First-principles data

When Pt₂VMoSe₈ (P2, No. 3) is calculated with LDA, the DOS within ~0.4 eV of E_F is 0.439 states/eV per atom, the near-E_F spin polarization is -3.13 % and the maximum spin magnetic moment on a single atom is 0.360 μB.
We ran PBEsol on Ga₂Al₂La₃ (Immm, No. 71) and found that its DOS within ~0.4 eV of E_F is 0.965 states/eV per atom, its G_VRH is 22.98 GPa, its modulus of elasticity (Hill average) is 60.26 GPa, its Γ-point frequency of the computational cell's topmost phonon branch is 310.5 cm^-1, its E_mix (ref. La₃Ga₄ and La₃Al₄, both Immm) is 0.436 meV per atom and its isotropic Poisson ratio (VRH) is 0.311.